N on O's site next to interstitial Cu in alpha-quartz SiO2 (space group P3221) (charge -1, spin 1/2, about C1 symmetry, nucleus: O with 2 Si at 1.60 to 1.71 Å, 2.74 Å from the atom with the most spin) was studied in PBEsol on HSE06 geometries (remark: this charge is never the stable one), where its ¹⁷O A_iso equals -79.2 MHz, its uniaxial hyperfine constant b of the oxygen-17 nucleus (A∥ = a + 2b) equals -19.9 MHz, its nuclear quadrupole coupling constant of ¹⁷O equals -4.30 MHz and its Voronoi atomic spin population ρ equals 0.130 electrons.
Within HSE, N replacing O in monoclinic HfO₂ (charge +2, spin 1/2, on the O site with 3 Hf at a mean 2.08 Å, about C1 symmetry, nucleus: O with 1 N at 1.39 Å and 3 Hf at 2.26 to 2.28 Å, 1.39 Å from the atom with the most spin) is found to have a ¹⁷O A_iso of -12.8 MHz, a uniaxial hyperfine constant b of the oxygen-17 nucleus (A∥ = a + 2b) of -21.4 MHz, a nuclear quadrupole coupling constant of ¹⁷O of -11.7 MHz, an asymmetry of the EFG tensor of 0.48, a Voronoi atomic spin population ρ of 0.113 electrons and a s-orbital spin population in the atom's PAW sphere of 0.002 electrons.